- KYRuH6 (space group F-43m): PBE0 (remark: without LO-TO splitting) ω_max(Γ) 1823 cm-1
- NiPtAl2 (space group Fm-3m): PET-OMat-S (machine-learned potential) B0 171 GPa
- Li2MgGeTe4 (space group I-4): PBEsol elastic-constant Debye temperature TD 155.2 K
- BaSr2CaO4 (space group Cmmm): SCAN+rVV10 reciprocal of the direction-averaged inverse hole effective mass 1.087 mₑ, mixing energy relative to BaSr3O4 and BaCa3O4 in the Cmmm structure -3.562 meV atom⁻¹
- ordered TaW0.5Mo1.5 (space group Amm2): r2SCAN atomic volume 16.4 Å³/atom
- MgZr2C (space group R-3m), using the MgTi2C cell parameters: r2SCAN nearest-neighbor distance averaged over all atoms 2.404 Å, average Zr-site bond length (3 nearest neighbors) 2.202 Å
- Sr3CdS4 (space group Pm-3m): PBEsol B0 57 GPa
- ditungsten nitride (space group P6_3/mmc): r2SCAN ρλ figure of merit for c-axis transport 8.151 10⁻¹⁶ Ω m²
- ZnHfO3 (space group Amm2): PBE0+SOC atomic volume 17.0 Å³/atom
- Rb2HgF6 (space group Fm-3m): PET-MAD-S 1.6 (machine-learned potential) heat of formation -1.98 eV/atom
- BaRhCu2 (space group R-3m): LDA density of states within about 0.2 eV of the Fermi energy 0.510 states/eV per atom, ⟨vF⟩ 4.695 10⁵ m/s
- In5AlP4As2 (space group P3m1): GFN1-xTB (tight binding) (remark: without LO-TO splitting) ω_max(Γ) 408 cm-1